With HSE06 ΔSCF on r2SCAN geometries, we obtain for Bi_Y in bixbyite Y2O3 (charge +2, on the Y site with 6 O at 2.28 Å, atom: Bi with 6 O at 2.14 Å, part of the defect) (remark: such values missed their lab check, which had only other elements; the frozen core may make Bi's shifts too large) a Bi 4f core-level shift with respect to Bi_Y in the 0 charge state of 1.29 eV.